Computed values

aminated (001) surface of monoclinic HfO2 with 3.8 bridging NH2 and 3.8 bridging OH groups per nm², reacted HF (split into F (on Hf) and H (on N)), adsorbate coverage of 0.95 per nm²; r²SCAN on r²SCAN+rVV10 geometries (remark: the surface is metastable, as it has a lower form; other products may be lower); change in the vacuum energy level from the adsorbate-free to the adsorbate-covered surface: -0.36 eV
(OH + H)/Ge(100)-(2×1) (one pair per dimer, all OH on one side of the row), adsorbed product of the step O-H* + MgCp2 → O-Mg(C5H5)* + CpH, adsorbate coverage of 0.78 per nm²; r²SCAN on r²SCAN+rVV10 geometries (remark: the product may have lower forms); change in the vacuum energy level from the adsorbate-free to the adsorbate-covered surface: 0.20 eV
α-cristobalite SiO2(101) with 2.4 OSiMe3 and 2.4 OH per nm², reacted atomic S (turned into CH3S (with CH3 from the slab, on Si)), coverage 0.61 per nm²; r²SCAN on r²SCAN+rVV10 geometries (remark: one of several forms of this termination; other products may be lower); change in the vacuum energy level from the adsorbate-free to the adsorbate-covered surface: 0.14 eV